With r2SCAN meta-GGA, we obtain for LaPtGe2 [Immm] a ΔEf of -0.99 eV atom⁻¹. With r2SCAN meta-GGA, we obtain for orthorhombic Hf3GeN [Cmcm, No. 63] a ratio of absorption cross-section to particle volume for a small sphere suspended in water at wavelengths of 400 to 700 nm of 16 μm²/μm³ and a ratio of absorption cross-section to particle volume for a small sphere suspended in water at wavelengths of 700 to 1350 nm of 5.9 μm²/μm³. With r²SCAN+U, we obtain for tetragonal barium strontium chromium oxide BaSr2CrO5 [I4/mcm, No. 140] an incompressibility of 87 GPa. With r2SCAN meta-GGA, we obtain for tetragonal intermetallic La2Ni3IrGa4 [P-4m2, No. 115] an electronic density of states N(EF) with SO coupling of 0.66 per eV per atom.